r²SCAN gives Bi on Mg's site in rutile MgF2 (space group P42/mnm) a local moment on the Bi atom (charge +2, in its PAW sphere) of 0.19 μB, a local moment on the Bi atom (charge 0, in its PAW sphere) of 0.57 μB and a local moment on the Bi atom (charge -2, in its PAW sphere) of 0.57 μB.